Simulation summary

crystal; space group; case; method; remark; result
vapor-phase conversion of RuF5 and BCl3 into RuClF4 and BCl2F by exchange of ligands; -; -; ωB97X-D3(BJ); -; "reaction entropy at 298 K and 1 bar 6.4 J/(mol K); zero-point contribution to the reaction enthalpy 1.6 kJ/mol"
(101)-oriented alpha-cristobalite SiO2 with 4.9 Q3 Si-OH surface sites per nm²; -; "band of the antisymmetric C-H stretch of CH3 bonded to two Al (the higher in wavenumber of 2 such; one mode per cell) at the reacting site after the step O-SiMe3* + Al2Me6 → O-Al2Me5* + SiMe4 (earlier: SiMe3(NMe2) binds at O-H and loses NMe2 as HNMe2), 1.6 nm² per periodic cell"; r2SCAN+rVV10; "not checked against measurements; the product may have lower forms"; infrared intensity (per cell, field normal to the surface) 0.0 km/mol
reaction TiCpCl3(g) + 7/2 SiHCl3(g) + 6 H2(g) → TiSi2(s) + 3/2 SiCl2(g) + 5/2 C2H4(g) + 21/2 HCl(g); -; -; r2SCAN+rVV10//rev-vdW-DF2; this method missed its lab check, putting depositions too far uphill; "electronic reaction energy 11.94 eV; reaction free energy with each gas at 1 bar (200 °C) 8.93 eV; reaction free energy with each gas at 1 bar (300 °C) 8.26 eV; reaction free energy with each gas at 1 bar (400 °C) 7.61 eV"
diamond cubic silicon; -; substitutional Ge impurity next to the N interstitial (Ge_Si–N_i), total magnetic moment 0 μB for q = +1 and 1 μB for q = 0; r2SCAN meta-GGA; such energies were too low in their lab check; "vertical emission energy if radiative (electron capture at charge +1) 0.43 eV; vertical photoionization energy (electron release from charge 0) 0.68 eV; vertical emission energy if radiative (hole capture at charge 0) 0.09 eV; vertical photoionization energy (hole release from charge +1) 0.34 eV"
gas-phase dissociative ionization e⁻ + Sc(iPr)Cl2 → Sc(iPr)Cl⁺ + Cl + 2 e⁻; -; -; CCSD(T)//ωB97X-D3(BJ); not checked against measurements; thermochemical threshold energy at 0 K 11.26 eV
SiO2 on Si0.75Ge0.25(110) strained to Si; -; Si dangling bond (backed by three Si, a centre of the Pb family) near the interface, 0.9 Å into the Si0.75Ge0.25 from interface 1, total charge 0, reaction: Si• + H2 → Si-H + H; r2SCAN meta-GGA; "one path at one site in one model; the same calculation in HSE06 missed its lab check"; reaction energy from separated reactants to separated products 1.23 eV
(0001) facet of LaF3; -; ligand transfer F* + Zn(CH3)2 → CH3* + ZnF(CH3), which hands CH3 to a top La atom (originally bonded to 9 F), 1.33 nm² slab cell; rev-vdW-DF2//r2SCAN+rVV10; not checked against measurements; "adsorption energy before reaction (negative if bound) -0.46 eV; reaction energy (from the separated reactants to the adsorbed products, before desorption) 1.17 eV"
amorphous oxide with a metal composition of In:Ga:Zn = 4:2:3; -; "Zn atom (bonded to 4 O; 3.40 Å from the defect) at an O vacancy with one H 2.2 Å away (charge -1; as H on metal; the missing O was bonded to 1 In, 1 Ga and 2 Zn; the metals nearest to the vacant site are Zn at 1.4 Å, Ga at 1.5 Å, Zn at 2.0 Å, In at 2.4 Å and Zn at 3.4 Å)"; r2SCAN meta-GGA; "not checked against measurements; a learned potential made the glass; it may ionize in a larger cell; metals trap two of the electrons, and in HSE06 such forms are almost never as stable as charge +1; without the cell's charged background, about 0.2 eV higher per unit of positive charge; with the core hole its sign may differ"; "initial-state Zn 1s binding-energy shift (relative to its element's mean in the defect-free film) -0.21 eV; initial-state Zn 1s binding-energy shift (relative to the same atom without the defect) 0.03 eV"
amorphous HfO2 surface with 6.7 OH groups per nm²; -; "band of the Hf-O stretch of O bonded to two Hf (mixed with the Hf-O stretch of OH bonded to two Hf; one mode per cell) at the reacting site before the step O-H* + O-HfCl3* → (O)2HfCl2* + HCl (earlier: HfCl4 binds at O-H and loses Cl as HCl), 1.2 nm² per periodic cell"; rev-vdW-DF2; one small patch, and a learned potential made the glass; mean length of the stretching bonds 2.017 Å
InGaZnO4 with an amorphous structure; -; "O atom (bonded to 2 In, 1 Ga and 1 Zn; 3.26 Å from the defect) at an O vacancy with one H 2.2 Å away (charge -1; as H on metal; the missing O was bonded to 1 In, 1 Ga and 1 Zn; the metals nearest to the vacant site are In at 1.6 Å, Ga at 1.7 Å, Zn at 2.5 Å, Zn at 2.7 Å and Ga at 3.7 Å)"; r2SCAN meta-GGA; "not checked against measurements; a learned potential made the glass; metals trap two of the electrons, and in HSE06 such forms are almost never as stable as charge +1; without the cell's charged background, about 0.2 eV higher per unit of positive charge; with the core hole its sign may differ"; "initial-state O 1s binding-energy shift (relative to its element's mean in the defect-free film) 0.12 eV; initial-state O 1s binding-energy shift (relative to the same atom without the defect) -0.13 eV"
amorphous Ga-Zn mixed oxide with a molar Ga-to-Zn ratio of 5:1; -; "Ga atom (bonded to 4 O; 3.24 Å from the defect) at interstitial H (charge -1; as H on metal; nearest metals Ga at 1.6 Å, Zn at 1.9 Å, Ga at 3.0 Å, Ga at 3.2 Å and Ga at 3.2 Å)"; r2SCAN meta-GGA; "not checked against measurements; a learned potential made the glass; usually not the lowest form at this charge; without the cell's charged background, about 0.2 eV higher per unit of positive charge; with the core hole its sign may differ"; "initial-state Ga 1s binding-energy shift (relative to its element's mean in the defect-free film) 0.08 eV; initial-state Ga 1s binding-energy shift (relative to the same atom without the defect) 0.06 eV"
amorphous In-Ga-Zn oxide (In:Ga:Zn = 1:1:2); -; "O atom (of a hydroxyl; neighbours Ga at 1.85 Å (which has 4 O), Zn at 2.20 Å (4 O), In at 2.22 Å (5 O); H at 1.015 Å; 1.01 Å from the defect) at interstitial H (charge +1; as a hydroxyl; nearest metals Ga at 2.5 Å, In at 2.7 Å, Zn at 2.7 Å, Zn at 2.7 Å and Zn at 2.9 Å), 1 eV broadening, energy scale calibrated to ZnO's measured peak"; r2SCAN with a full core hole; "not checked against measurements; a learned potential made the glass"; peak cross-section of the O K-edge absorption (the only peak) 1.79 Mb
hexagonal boron nitride; -; substitutional Mg on the B site next to a N-on-B antisite defect (MgB–NB), q = +2, S = 1/2, approximately C1 symmetry, experimental lattice; PBEsol on HSE06 geometries; -; "net spin on all the B atoms 0.05 electrons; net spin on all the Mg atoms 0.00 electrons; net spin on all the N atoms 0.95 electrons"
solid Cr(C7H5F3)(C7H5N) (C7H5F3 has SMILES FC(F)(F)c1ccccc1, C7H5N has SMILES N#Cc1ccccc1); -; molecular solid, P21/c, 4 f.u. per primitive cell; PBE0-D4//rev-vdW-DF2; the same calculation in rev-vdW-DF2 missed its lab check on differences between like compounds; "static sublimation energy (no vibrations) 102.2 kJ/mol; sublimation enthalpy at 298 K 96.8 kJ/mol; D4 dispersion part of the static sublimation energy 92.9 kJ/mol"
molybdenum mononitride; Pnma, #62; interstitial P (P_i) diffusion, parallel to [001], the direction of highest diffusivity, in P2 gas at 1 bar, treated as a dilute solid solution with no compound phases, at equilibrium P replaces one N and pushes it off its site; PBEsol + harmonic transition-state theory on rescaled r2SCAN geometries and vibrations; "not checked against measurements; the defect's cell may have distorted, which slightly raises its energy; the small cell strains the interstitial, raising its energy; the small cell strains the saddle, raising its energy; one saddle of the network is mostly a move of host atoms, with an assumed prefactor; a lower path may have been missed; reaching this path from the most stable site may cost more"; "log10 of the permeability in atoms/(m s) (100 °C) -75.7; log10 of the permeability in atoms/(m s) (400 °C) -34.2; log10 of the permeability in atoms/(m s) (800 °C) -14.9"
iridium monosilicide; Pnma, #62; I interstitial (I_i), kick-out configuration with I on the Si site, in equilibrium with 1 bar I2, provided no compound precipitates; PBEsol on rescaled r2SCAN geometries; "not checked against measurements; the lowest interstitial has a host atom off its site, which may take a high barrier to reach; the small cell strains the interstitial, raising its energy"; "log10 of the solubility in I atoms per host atom (100 °C) -82.0; log10 of the solubility in I atoms per host atom (400 °C) -47.6; log10 of the solubility in I atoms per host atom (800 °C) -31.5"
silver; Fm-3m, #225; substitutional Ti impurity (TiAg); RPBE on r2SCAN geometries; not checked against measurements; solution energy (against bulk Ti) 0.67 eV
adsorbed SiH2I2 → adsorbed SiHI2 + adsorbed H on Co/Si-terminated CoSi(100) bearing 3.2 Me-amd ligands per nm²; -; 1.56 nm² cell, Me-amd: N,N'-dimethylacetamidinate; harmonic transition-state theory on optB88-vdW//rev-vdW-DF2; "the same calculation in rev-vdW-DF2 missed its lab check on clean surfaces' barriers; it may split as it lands; the layer has a lower arrangement that the search missed; the barrier may be too low, as DFT didn't follow the whole path"; "log10 of the forward rate constant in s⁻¹ (200 °C) 4.4; log10 of the forward rate constant in s⁻¹ (300 °C) 5.7; log10 of the forward rate constant in s⁻¹ (400 °C) 6.7"
freestanding (201)-oriented antipolar Pbca Hf0.5Zr0.5O2 thin film with a thickness of 8 cation layers; -; hkl relative to a 10.0 Å × 5.2 Å × 5.1 Å cell, alternating Hf and Zr cation planes, each surface covered with 3 H2O per 75 Å² cell; r2SCAN+rVV10; "not checked against measurements; sensitive to the arrangement of H"; "effective coordination number in cation layer 7 (counted from the face with the higher vacuum level) 6.8; effective coordination number in cation layer 8 (counted from the face with the higher vacuum level) 5.7"
amorphous In-Ga mixed oxide with a molar In-to-Ga ratio of 3:1; -; "O atom (neighbours In at 2.14 Å (which has 4 O), In at 2.21 Å (6 O), In at 2.27 Å (5 O), In at 2.27 Å (6 O); 2.16 Å from the defect) at an O vacancy (charge +2; the missing O was bonded to 3 In and 1 Ga; nearest metals In at 2.1 Å, In at 2.2 Å, In at 2.6 Å, Ga at 2.6 Å and In at 3.6 Å), convolved with a 1 eV broadening function, energies calibrated on the observed peak of ZnO"; r2SCAN with a full core hole; "such values missed their lab check; a learned potential made the glass"; "onset of the O K-edge absorption (where the cross-section reaches 0.25 Mb) 531.89 eV; centroid of the O K-edge absorption (over 528 to 548 eV) 537.79 eV; peak energy of the O K-edge absorption (1st of 2 peaks) 533.6 eV; peak energy of the O K-edge absorption (2nd of 2 peaks) 537.0 eV"
amorphous In-Ga-Zn oxide (In:Ga:Zn = 3:1:1); -; "Ga atom (bonded to 5 O; 3.23 Å from the defect) at an O vacancy with one H 4.0 Å away (charge -1; as H on metal; the missing O was bonded to 2 In and 2 Zn; the metals nearest to the vacant site are Ga at 1.6 Å, In at 1.6 Å, Zn at 2.1 Å, Ga at 3.2 Å and Zn at 3.4 Å)"; r2SCAN meta-GGA; "not checked against measurements; a learned potential made the glass; it may ionize in a larger cell; metals trap two of the electrons, and in HSE06 such forms are almost never as stable as charge +1; without the cell's charged background, about 0.2 eV higher per unit of positive charge; with the core hole its sign may differ"; "initial-state Ga 1s binding-energy shift (relative to its element's mean in the defect-free film) 0.26 eV; initial-state Ga 1s binding-energy shift (relative to the same atom without the defect) 0.02 eV"
unfunctionalized (10-10) face of ZnO in the wurtzite structure; -; "N atom (in C2H6N; bonded to 2 C, and to 2 Zn of the surface) of the adsorbed product of the step Sn(NMe2)4 → Sn(NMe2)3* + NMe2*, adsorbed at an areal density of 0.75/nm²"; HSE06 ΔSCF on r2SCAN+rVV10 geometries; "not checked against measurements; the product may have lower forms"; core-level N 1s binding-energy shift (relative to N bonded to 2 C and Sn in gaseous Sn(NMe2)4) -0.43 eV
amorphous In-Ga mixed oxide with a molar In-to-Ga ratio of 1:2; -; "O atom (neighbours Ga at 1.81 Å (which has 4 O), Ga at 1.85 Å (4 O), In at 2.15 Å (6 O); 3.62 Å from the defect) at an O vacancy with one H 2.7 Å away (charge -1; as H on metal; the missing O was bonded to 1 In and 2 Ga; the metals nearest to the vacant site are Ga at 0.8 Å, In at 2.3 Å, Ga at 2.8 Å, Ga at 3.2 Å and Ga at 3.5 Å)"; HSE06 ΔSCF on r2SCAN geometries; "not checked against measurements; a learned potential made the glass; metals trap two of the electrons, and in HSE06 such forms are almost never as stable as charge +1; without the cell's charged background, about 0.2 eV higher per unit of positive charge"; core-level O 1s binding-energy shift (relative to its element's mean in the defect-free film) -0.32 eV
amorphous oxide with a metal composition of In:Ga:Zn = 3:2:1; -; "O atom (bonded to 2 In, 1 Ga and 1 Zn; 3.24 Å from the defect) at an O vacancy (charge 0; the missing O was bonded to 1 In, 1 Ga and 1 Zn; nearest metals Zn at 2.1 Å, In at 2.3 Å, Ga at 2.5 Å, Ga at 2.6 Å and Zn at 3.2 Å)"; HSE06 on r2SCAN geometries; "such values missed their lab check; a learned potential made the glass"; quadrupole coupling C_Q of ¹⁷O 2.84 MHz
OSG (SiCOH) with one methyl group per Si atom (modeled as Si22C22O33H66); -; reaction Si-O + CH3OH → Si-OCH3 + H-O of one molecule with one Si-O bond, one site picked for a low-lying TS, d(Si–O) = 1.63 Å, ∠Si–O–Si = 132°, attacked Si bound to 3 O + 1 C, leaving O to 2 Si; transition-state theory on r2SCAN+rVV10; "not checked against measurements; the glass is a bond-switching model; the highest of 2 saddles; no tunnelling or back reaction"; log10 of the prefactor in s⁻¹ (including the zero-point term, 900 °C) 12.0
bare (110)-oriented W; -; "band of the Ru-C stretch of C bonded to O, Ru and two W (the lower in wavenumber of 2 such; one mode per cell) at the reacting site after the step Ru(dmbd)(CO)3 → Ru(dmbd)(CO)2* + CO* (dmbd = 2,3-dimethylbutadiene), 1.1 nm² per periodic cell"; r2SCAN+rVV10; "not checked against measurements; the product may have lower forms"; infrared intensity (per cell, field normal to the surface) 0.3 km/mol
OCHCHCO(a) → OCCHCO(a) + H(a) on the Rh(100) facet; -; -; rev-vdW-DF2; -; "C-H distance in the transition state (breaking bond) 1.39 Å; magnitude of the transition state's imaginary frequency (rigid slab) 253 cm-1; net Bader charge on the adsorbate in the transition state -0.72 e; zero-point correction to the forward barrier -0.17 eV"
HfO2/SiO2/Si(001); -; "O atom (bonded to 3 Hf at 2.09 to 2.17 Å; 4.8 Å from the defect's centre; 3.3 Å into the amorphous HfO2 from the SiO2/HfO2 interface nearest the channel's upper face) at an O vacancy (charge 0; 2.7 Å into the amorphous HfO2 from the SiO2/HfO2 interface nearest the channel's upper face) in a stack"; r2SCAN ΔSCF on HSE06 geometries; "atoms' shifts narrowly missed their lab check; one small model of the interface; includes this model's interface dipole"; core-level O 1s binding-energy shift (relative to the mean line inside the amorphous SiO2 on the channel's upper face without the defect) -1.64 eV
zirconium trialuminide; I4/mmm, #139; freestanding 2.8 nm (001) film, D0_23, 19 layers, both faces aluminum-terminated, cutting plane 2.14 Å above the next aluminum/zirconium layer; r2SCAN meta-GGA; -; density of states at the Fermi level 0.361 states/(eV atom)
[Fe(C10H12N2O8)]2- in aqueous media; -; "octahedral, quintet, ligand bound by 2 amine N and 4 carboxyl O; ligand, in any protonation state: ethylenediaminetetraacetate"; ωB97M-V/SMD//B3LYP-D4 with 12 explicit outer waters; -; total intrinsic atomic orbital charge on the outer waters -0.66 e
tetragonal SrTiO3(001) with TiO2 termination, initially bare, after exchange of 0.8 O/nm², each for 2 Cl; -; 1.21 nm² slab cell; r2SCAN+rVV10; -; "highest occupied level of the slab's upper half (relative to vacuum) -6.60 eV; lowest unoccupied level of the slab's upper half (relative to vacuum) -4.60 eV"
fluorinated anatase TiO2(101) carrying 10.3 F/nm²; -; reaction Ti* + 4 F* + 4 H2(g) → Ti vacancy + TiH4(g) + 4 HF(g) at a top Ti atom (originally bonded to 4 O and 2 F), 1.16 nm² slab cell; ωB97M-V//r2SCAN+rVV10; r2SCAN+rVV10 missed its lab check on which materials etch; overall reaction energy per atom removed 12.06 eV